Simulation summary

## amorphous In-Zn-O with In:Zn = 1:3, Zn atom (bonded to 4 O; 3.76 Å from the defect) at interstitial H (charge -1; as H on metal; nearest metals Zn at 1.6 Å, Zn at 1.7 Å, Zn at 2.7 Å, In at 2.9 Å and Zn at 3.2 Å)
r²SCAN results
remark: such values missed their lab check; a learned potential made the glass; usually not the lowest form at this charge; includes a lasting rearrangement of the glass
quadrupole coupling C_Q of ⁶⁷Zn: 7.5 MHz
field-gradient asymmetry η: 0.61

## zinc(II) oxide (ZnO) (space group P63mc, #186), wurtzite phase, under uniaxial compressive stress in the [2-1-10] direction
GGA-PBEsol results
remark: past the first instability in r2SCAN
true compressive stress (at 14% compressive strain): 20.6 GPa
true compressive stress (at 16% compressive strain): 25.2 GPa
true compressive stress (at 18% compressive strain): 30.9 GPa
true compressive stress (at 20% compressive strain): 37.7 GPa
true compressive stress (at 22% compressive strain): 45.9 GPa
true compressive stress (at 24% compressive strain): 55.9 GPa